Simulation summary

Task: estimate the r2SCAN+rVV10 result for a surface O atom (bonded to Si, and to Hf of the adsorbate; 0.3 Å below the adsorbate-free surface's top heavy atom) beside the adsorbed product of the step O-Hf(NEtMe)3* + H2 → O-HfH(NEtMe)2* + HNEtMe (earlier: Hf(NEtMe)4 binds at O-H and loses NEtMe as HNEtMe) on (101)-oriented α-cristobalite SiO₂ with a single-silanol surface concentration of 4.9 × 10¹⁴ cm⁻² (coverage 0.61 × 10¹⁴ cm⁻²) (remark: the product may have lower forms).
Answer: d(O–Si) 1.59 Å and interatomic distance of the O-Hf bond (substrate to adsorbate) 1.96 Å